First-principles data

We ran DFT-HSE06 on N_O-H complex near the a-Al2O3/a-InGaZn4O7 interface (6.4 Å into the amorphous InGaZn4O7 from interface 1) (remark: one site in one model; includes a wider rearrangement of the stack; this method missed its lab check) and found that its E(+5/+3) − EV, with EV of amorphous InGaZn4O7 is 1.23 eV.
We ran TASK on near-interface Zn_Hf in an a-HfO2/a-InGaZn4O7 stack (1.0 Å into the amorphous HfO2 from interface 2, at a site bonded to 7 O) (remark: one site in one model; a metastable level in HSE06; includes a wider rearrangement of the stack; involves a charge at which the stack's own anions bond to each other; the same calculation in HSE06 missed its lab check) and found that its E(+1/0) − EV, with EV of amorphous InGaZn4O7 is 0.40 eV.